We ran r²SCAN on polar orthorhombic HfO$_{2}$ whose cation sites are 3.12% Al and 3.12% Sc, with 1.56% of the O sites vacant to compensate (zero stress, single Hf$_{30}$AlScO$_{63}$ SQS, homogeneous polarization switching via Pbcm, O ions crossing the cation planes) (remark: the same calculation in r2SCAN+rVV10 missed its lab check; real films switch at far lower fields) and found that its ideal coercive field from the steepest point of the switching energy profile, forward is 20.6 MV/cm and its theoretical intrinsic coercivity from the steepest slope of the polarization-reversal path, backward is 15.6 MV/cm.

When polar orthorhombic (Pca21) Hf0.5Zr0.5O2 with Gd on 3.12% of the cation sites, Sc on 3.12% of the cation sites and compensating vacancies on 1.56% of the O sites (stress-free, one quasi-random Hf15Zr15GdScO63 cell, uniform polarization reversal with oxygen crossing the cation planes, through Pbcm) is calculated with r2SCAN+rVV10 (remark: this method missed its lab check; real films switch at far lower fields), the ideal coercive field from the steepest point of the switching energy profile, forward is 16.1 MV/cm and the theoretical intrinsic coercivity from the steepest slope of the polarization-reversal path, backward is 16.8 MV/cm.

When polar orthorhombic (Pca21) ZrO2 with Sc on 6.25% of the cation sites and compensating vacancies on 1.56% of the O sites ((111) film at -3% biaxial strain, one quasi-random Zr30Sc2O63 cell, uniform polarization reversal through the tetragonal structure) is calculated with GGA-PBEsol (remark: the same calculation in r2SCAN+rVV10 missed its lab check; real films switch at far lower fields), the ideal coercive field from the steepest point of the switching energy profile, forward is 7.0 MV/cm and the theoretical intrinsic coercivity from the steepest slope of the polarization-reversal path, backward is 9.1 MV/cm.

We ran GGA-PBEsol on polar orthorhombic ZrO$_{2}$ whose cation sites are 12.5% Y and 6.25% Si, with 3.12% of the O sites vacant to compensate (zero stress, single Zr$_{26}$Y$_{4}$Si$_{2}$O$_{62}$ SQS, homogeneous polarization switching via Pbcm, O ions crossing the cation planes) (remark: the same calculation in r2SCAN+rVV10 missed its lab check; real films switch at far lower fields) and found that its ideal coercive field from the steepest point of the switching energy profile, forward is 16.9 MV/cm and its theoretical intrinsic coercivity from the steepest slope of the polarization-reversal path, backward is 23.3 MV/cm.

When wurtzite AlN containing 8.33 at.% boron relative to total cations (+1% biaxially strained (0001) film, disorder represented by a single Al$_{44}$B$_{4}$N$_{48}$ SQS, concerted polarization flip through the flat-layered hexagonal structure) is calculated with r2SCAN+rVV10 (remark: this method missed its lab check; real films switch at far lower fields), the ideal coercive field from the steepest point of the switching energy profile, forward is 32.5 MV/cm and the theoretical intrinsic coercivity from the steepest slope of the polarization-reversal path, backward is 32.5 MV/cm.

When polar orthorhombic (Pca21) ZrO2 with Cd on 3.12% of the cation sites and compensating vacancies on 1.56% of the O sites (stress-free, one quasi-random Zr31CdO63 cell, uniform polarization reversal with the polar and spacer layers swapping roles) is calculated with r2SCAN+rVV10 (remark: this method missed its lab check; real films switch at far lower fields), the ideal coercive field from the steepest point of the switching energy profile, forward is 8.8 MV/cm and the theoretical intrinsic coercivity from the steepest slope of the polarization-reversal path, backward is 7.8 MV/cm.

We ran r²SCAN on the noncentrosymmetric orthorhombic Pca2₁ polymorph of Hf$_{0.5}$Zr$_{0.5}$O$_{2}$ ((111) thin film, in-plane biaxial strain +1%, one Hf$_{16}$Zr$_{16}$O$_{64}$ quasirandom supercell, homogeneous ferroelectric switching along the polar/spacer layer-exchange path) (remark: the same calculation in r2SCAN+rVV10 missed its lab check; another path to the same state is lower; real films switch at far lower fields) and found that its ideal coercive field from the steepest point of the switching energy profile, forward is 12.9 MV/cm and its theoretical intrinsic coercivity from the steepest slope of the polarization-reversal path, backward is 12.9 MV/cm.

We ran r2SCAN+rVV10 on ZrO$_{2}$ with tantalum on 12.5% of its cation sites and charge-compensating vacancies on 3.12% of its cation sites, in the polar orthorhombic Pca2_1 phase (no applied stress, one quasirandom Zr$_{27}$Ta$_{4}$O$_{64}$ supercell, single-domain homogeneous reversal by way of the T phase (P4_2/nmc)) (remark: this method missed its lab check; real films switch at far lower fields) and found that its ideal coercive field from the steepest point of the switching energy profile, forward is 7.8 MV/cm and its theoretical intrinsic coercivity from the steepest slope of the polarization-reversal path, backward is 10.6 MV/cm.

We ran GGA-PBEsol on Gd-substituted polar orthorhombic ZrO$_{2}$ with Gd on 6.25% of cation sites and 1.56% of the O sites vacant to compensate it (ε = -2% (biaxial), (111) film, Zr$_{30}$Gd$_{2}$O$_{63}$ SQS supercell, uniform P reversal along the tetragonal-mediated path) (remark: the same calculation in r2SCAN+rVV10 missed its lab check; the polar phase is strongly distorted; real films switch at far lower fields) and found that its ideal coercive field from the steepest point of the switching energy profile, forward is 8.4 MV/cm and its theoretical intrinsic coercivity from the steepest slope of the polarization-reversal path, backward is 5.1 MV/cm.

When polar orthorhombic (Pca21) Hf$_{0.5}$Zr$_{0.5}$O$_{2}$ with Ti on 18.8% of the cation sites (no applied stress, one quasirandom Hf$_{13}$Zr$_{13}$Ti$_{6}$O$_{64}$ supercell, single-domain homogeneous reversal by way of the T phase (P4_2/nmc)) is calculated with r2SCAN+rVV10 (remark: this method missed its lab check; the tetragonal structure is distorted; real films switch at far lower fields), the ideal coercive field from the steepest point of the switching energy profile, forward is 16.2 MV/cm and the theoretical intrinsic coercivity from the steepest slope of the polarization-reversal path, backward is 11.4 MV/cm.

When polar orthorhombic (Pca21) ZrO2 with Y on 6.25% of the cation sites and compensating vacancies on 1.56% of the O sites ((111) film at +2% biaxial strain, one quasi-random Zr30Y2O63 cell, uniform polarization reversal with oxygen crossing the cation planes, through Pbcm) is calculated with r²SCAN (remark: the same calculation in r2SCAN+rVV10 missed its lab check; real films switch at far lower fields), the ideal coercive field from the steepest point of the switching energy profile, forward is 17.2 MV/cm and the theoretical intrinsic coercivity from the steepest slope of the polarization-reversal path, backward is 15.9 MV/cm.

When Mg-substituted polar orthorhombic HfO$_{2}$ with Mg on 3.12% of cation sites and 1.56% of the O sites vacant to compensate it (uniform cation-plane-crossing switching path through Pbcm (oxygen crosses), (111) film, ε$_{biax}$ = -3%, one quasirandom Hf$_{31}$MgO$_{63}$ cell) is calculated with GGA-PBEsol (remark: the same calculation in r2SCAN+rVV10 missed its lab check; real films switch at far lower fields), the ideal coercive field from the steepest point of the switching energy profile, forward is 16.0 MV/cm and the theoretical intrinsic coercivity from the steepest slope of the polarization-reversal path, backward is 17.1 MV/cm.

When polar orthorhombic (Pca21) HfO2 with Gd on 6.25% of the cation sites and compensating vacancies on 1.56% of the O sites (stress-free, one quasi-random Hf30Gd2O63 cell, uniform polarization reversal through the tetragonal structure) is calculated with r²SCAN (remark: the same calculation in r2SCAN+rVV10 missed its lab check; the tetragonal structure is distorted; real films switch at far lower fields), the ideal coercive field from the steepest point of the switching energy profile, forward is 15.4 MV/cm and the theoretical intrinsic coercivity from the steepest slope of the polarization-reversal path, backward is 11.5 MV/cm.

We ran r2SCAN+rVV10 on wurtzite GaN containing 16.7 at.% indium relative to total cations (stress-free, one Ga$_{40}$In$_{8}$N$_{48}$ SQS, homogeneous ferroelectric reversal along the path through the layered-hexagonal nonpolar reference) (remark: this method missed its lab check; real films switch at far lower fields) and found that its ideal coercive field from the steepest point of the switching energy profile, forward is 38.1 MV/cm and its theoretical intrinsic coercivity from the steepest slope of the polarization-reversal path, backward is 38.0 MV/cm.

We ran GGA-PBEsol on Sr-substituted polar orthorhombic ZrO$_{2}$ with Sr on 6.25% of cation sites and 3.12% of the O sites vacant to compensate it (zero stress, single Zr$_{30}$Sr$_{2}$O$_{62}$ SQS, homogeneous polarization switching via Pbcm, O ions crossing the cation planes) (remark: the same calculation in r2SCAN+rVV10 missed its lab check; real films switch at far lower fields) and found that its ideal coercive field from the steepest point of the switching energy profile, forward is 15.5 MV/cm and its theoretical intrinsic coercivity from the steepest slope of the polarization-reversal path, backward is 15.5 MV/cm.

When Mg-substituted polar orthorhombic ZrO$_{2}$ with Mg on 3.12% of cation sites and 1.56% of the O sites vacant to compensate it (ε = -1% (biaxial), (001) film, Zr$_{31}$MgO$_{63}$ SQS supercell, uniform P reversal along the tetragonal-mediated path) is calculated with r2SCAN+rVV10 (remark: this method missed its lab check; real films switch at far lower fields), the ideal coercive field from the steepest point of the switching energy profile, forward is 8.8 MV/cm and the theoretical intrinsic coercivity from the steepest slope of the polarization-reversal path, backward is 7.2 MV/cm.

We ran r2SCAN+rVV10 on Pca2₁ ZrO$_{2}$ with La on 12.5% and Nb on 12.5% of the cation sites (no applied stress, one quasirandom Zr$_{24}$La$_{4}$Nb$_{4}$O$_{64}$ supercell, single-domain homogeneous reversal by way of the T phase (P4_2/nmc)) (remark: this method missed its lab check; the polar phase is strongly distorted; real films switch at far lower fields) and found that its ideal coercive field from the steepest point of the switching energy profile, forward is 5.4 MV/cm and its theoretical intrinsic coercivity from the steepest slope of the polarization-reversal path, backward is 5.6 MV/cm.

When Pca2₁ ZrO$_{2}$ with Lu on 3.12% and Nb on 3.12% of the cation sites (stress-free boundary conditions, one quasirandom Zr$_{30}$LuNbO$_{64}$ simulation cell, whole-cell polarization switching that swaps polar and spacer layers) is calculated with r²SCAN (remark: the same calculation in r2SCAN+rVV10 missed its lab check; another path to the same state is lower; real films switch at far lower fields), the ideal coercive field from the steepest point of the switching energy profile, forward is 12.6 MV/cm and the theoretical intrinsic coercivity from the steepest slope of the polarization-reversal path, backward is 12.7 MV/cm.

When the noncentrosymmetric orthorhombic Pca2₁ polymorph of HfO$_{2}$ ((001) film, 0% biaxial strain, homogeneous switching via Pbcm with O crossing the cation planes) is calculated with r2SCAN+rVV10 (remark: this method missed its lab check; real films switch at far lower fields), the ideal coercive field from the steepest point of the switching energy profile, forward is 17.7 MV/cm and the theoretical intrinsic coercivity from the steepest slope of the polarization-reversal path, backward is 17.7 MV/cm.

When polar orthorhombic (Pca21) HfO$_{2}$ with Sn on 3.12% of the cation sites (zero stress, single Hf$_{31}$SnO$_{64}$ SQS, homogeneous polarization switching via Pbcm, O ions crossing the cation planes) is calculated with r²SCAN (remark: the same calculation in r2SCAN+rVV10 missed its lab check; real films switch at far lower fields), the ideal coercive field from the steepest point of the switching energy profile, forward is 18.1 MV/cm and the theoretical intrinsic coercivity from the steepest slope of the polarization-reversal path, backward is 18.0 MV/cm.

We ran r2SCAN+rVV10 on polar orthorhombic (Pca21) HfO$_{2}$ with Zr on 50% of the cation sites (no applied stress, one quasirandom Hf$_{16}$Zr$_{16}$O$_{64}$ supercell, single-domain homogeneous reversal by way of the T phase (P4_2/nmc)) (remark: this method missed its lab check; real films switch at far lower fields) and found that its ideal coercive field from the steepest point of the switching energy profile, forward is 15.0 MV/cm and its theoretical intrinsic coercivity from the steepest slope of the polarization-reversal path, backward is 15.1 MV/cm.

When wurtzite ZnO with Li on 4.17% of the cation sites and In on 4.17% of the cation sites (stress-free, one quasi-random Zn44Li2In2O48 cell, uniform polarization reversal through the layered hexagonal structure) is calculated with r²SCAN (remark: the same calculation in r2SCAN+rVV10 missed its lab check; real films switch at far lower fields), the ideal coercive field from the steepest point of the switching energy profile, forward is 15.8 MV/cm and the theoretical intrinsic coercivity from the steepest slope of the polarization-reversal path, backward is 15.4 MV/cm.

When La-substituted polar orthorhombic Hf$_{0.5}$Zr$_{0.5}$O$_{2}$ with La on 6.25% of cation sites and 1.56% of the O sites vacant to compensate it (no applied stress, one quasirandom Hf$_{15}$Zr$_{15}$La$_{2}$O$_{63}$ supercell, single-domain homogeneous reversal by way of the T phase (P4_2/nmc)) is calculated with GGA-PBEsol (remark: the same calculation in r2SCAN+rVV10 missed its lab check; the tetragonal structure is distorted; real films switch at far lower fields), the ideal coercive field from the steepest point of the switching energy profile, forward is 16.9 MV/cm and the theoretical intrinsic coercivity from the steepest slope of the polarization-reversal path, backward is 7.5 MV/cm.

When Mn-substituted polar orthorhombic HfO$_{2}$ with Mn on 3.12% of cation sites and 1.56% of the O sites vacant to compensate it (no applied stress, one quasirandom Hf$_{31}$MnO$_{63}$ supercell, single-domain homogeneous reversal by way of the T phase (P4_2/nmc)) is calculated with r2SCAN+rVV10 (remark: this method missed its lab check; real films switch at far lower fields), the ideal coercive field from the steepest point of the switching energy profile, forward is 16.8 MV/cm and the theoretical intrinsic coercivity from the steepest slope of the polarization-reversal path, backward is 14.4 MV/cm.